Within SevenNet-l3i5 (machine-learned potential), InScAl2O6 (Imm2) is found to have a frequency of the lowest Γ-point optical mode (negative values denote imaginary frequencies) of -45.81 cm⁻¹.
Within PBE+D3(BJ), P-AuBr (under uniaxial strain of -3% in the [100] direction) is found to have a frequency of the lowest Γ-point optical mode (negative values denote imaginary frequencies) of 20.72 cm⁻¹.
AlCu (P-6m2) was studied in DFT (r2SCAN), where its frequency of the lowest Γ-point optical mode (negative values denote imaginary frequencies) equals 179.5 cm⁻¹.
Within DFT (PBE), Li3Ag (Fm-3m) is found to have a frequency of the lowest Γ-point optical mode (negative values denote imaginary frequencies) of 162.8 cm⁻¹.